At the PET-OMat corrected by r2SCAN+U, by classical dynamics level, monoclinic cobalt orthoarsenate in P2_1/c, no. 14 shows a linear thermal expansivity α averaged over 300–1200 K in molecular dynamics with a DFT-corrected ML force field of 13.1 10⁻⁶/K.
At the PET-OMat corrected by r2SCAN+U, by classical dynamics level, monoclinic Co2P5O16 in P2/c, no. 13 shows a linear thermal expansivity α averaged over 300–1200 K in molecular dynamics with a DFT-corrected ML force field of 10.7 10⁻⁶/K.